DFT results

crystal, case, theory, remark, result
α-cristobalite SiO2(101) with 4.9 single silanols per nm², "band of the bend of OH bonded to Si (mixed with the Si-O stretch of OH bonded to Si; motion of the slab's own bonds; the lower in wavenumber of 2 such; one mode per cell) at the reacting site before the step O-SiMe3* + [AlMe2(OiPr)]2 → O-Al2Me3(OiPr)2* + SiMe4 (earlier: SiMe3(NMe2) binds at O-H and loses NMe2 as HNMe2), 1.6 nm² cell", DFT-PBEsol, not checked against measurements, "infrared intensity (per cell, field normal to the surface) 9.8 km/mol"
hydrogen-terminated silicon (100)-(2×1) with one hydrogen atom at each end of every dimer, "band of the antisymmetric deformation of CH3 bonded to N (4 modes per cell) at the reacting site after the step Si-H* + Mo(NtBu)2(NMe2)2 → Si-Mo(NtBu)2(NMe2)* + HNMe2, cell area 1.2 nm²", rev-vdW-DF2, not checked against measurements; the product may have lower forms, "infrared intensity (per cell, field normal to the surface) 2.2 km/mol"
bare (110)-oriented Mo, "band of the antisymmetric C-H stretch of CH3 bonded to N (2 modes per cell) at the reacting site before the step NMe2* + H* → HNMe2 (earlier: HNMe2 dissociates at a bond to H), cell area 1.1 nm²", DFT-PBEsol, not checked against measurements, "infrared intensity (per cell, field normal to the surface) 1.1 km/mol"
β-Si3N4(0001) with 6.0 NH2 and 6.0 NH per nm², "band of the Si-N stretch of NH2 bonded to Si (mixed with the motion of the slab's own bonds; 6 modes per cell) at the reacting site before the step N-H* + HfBr4 → N-HfBr3* + HBr, 1.5 nm² cell", DFT-PBEsol, "not checked against measurements; rough, from few k-points", "infrared intensity (per cell, summed over both in-plane directions) 380 km/mol"
"m-HfO2(001), aminated, with bridging NH2 and bridging OH densities of 3.8 and 3.8 per nm² respectively", "band of the twist of NH2 bonded to two Hf (mixed with the wag of NH2 bonded to two Hf; one mode per cell) at the reacting site before the step N-H* + SiMe3(NMe2) → N-SiMe3* + HNMe2, cell area 1.1 nm²", r2SCAN+rVV10, "not checked against measurements; less sure, as it couples to atoms that were held", "infrared intensity (per cell, field normal to the surface) 0.2 km/mol"
Ru(0001) with hcp-site O at one-quarter-monolayer coverage in a (2×2) arrangement, "band of the C-H stretch of CH3 bonded to N (the highest in wavenumber of 4 such; one mode per cell) at the reacting site after the step Hf(NMe2)4 → Hf(NMe2)3* + NMe2*, cell area 1.0 nm²", DFT-PBEsol, not checked against measurements; the product may have lower forms, "infrared intensity (per cell, field normal to the surface) 0.2 km/mol"
amorphous InGaZnO4 surface carrying 6.9 × 10¹⁴ OH/cm², "band of the bend of OH bonded to two Zn (mixed with the bend of OH bonded to Ga and In; the lower in wavenumber of 2 such; one mode per cell) at the reacting site before the step O-SiH2(NEt2)* + H2O → O-SiH2(OH)* + HNEt2 (earlier: SiH2(NEt2)2 binds at O-H and loses NEt2 as HNEt2), cell area 1.2 nm²", r2SCAN+rVV10, "not checked against measurements; one small patch, and a learned potential made the glass", "infrared intensity (per cell, field normal to the surface) 0.9 km/mol"
TiN(111) with the next N layer sites fully taken by O and one third of the O capped with H, "band of the antisymmetric Mo-O stretch of O bonded to Mo (one mode per cell) at the reacting site after the step O-H* + MoO2Cl2 → O-MoO2Cl* + HCl, cell area 0.9 nm²", r2SCAN+rVV10, not checked against measurements; an idealized termination; the product may have lower forms, "infrared intensity (per cell, field normal to the surface) 0.4 km/mol"
"hydrogen-terminated Si0.5Ge0.5(100) (2×1 reconstruction, one hydrogen atom at each end of every dimer)", "band of the N-C stretch of CH2 bonded to C and N (mixed with the C-C stretch of CH3 bonded to C; the lower in wavenumber of 2 such; one mode per cell) at the reacting site after the step Si-H* + Hf(NEtMe)4 → Si-Hf(NEtMe)3* + HNEtMe, cell area 1.2 nm²", DFT-PBEsol, not checked against measurements; one random arrangement of the alloy; the product may have lower forms, "infrared intensity (per cell, field normal to the surface) 0.7 km/mol"
bare Ge(001)-2×1, "band of the rock of AsH2 bonded to Ge (one mode per cell) at the reacting site after the step AsH3(g) → AsH2* + H* (at the two atoms of one dimer (bare Ge and bare Ge)), cell area 2.6 nm²", rev-vdW-DF2, not checked against measurements; the product may have lower forms, "infrared intensity (per cell, field normal to the surface) 1.4 km/mol"